| Formula | Space group | Theory | Result |
|---|---|---|---|
| V$_{7}$Mo | P4/mmm, no. 123 | SevenNet-0 (machine-learned potential) | lowest optical phonon at the zone centre (negative if imaginary) 26.16 cm⁻¹ |
| K$_{4}$NaLiB$_{2}$P$_{4}$ | Cm, no. 8 | SevenNet-l3i5 (machine-learned potential) | volume 26.5 Å³ per atom |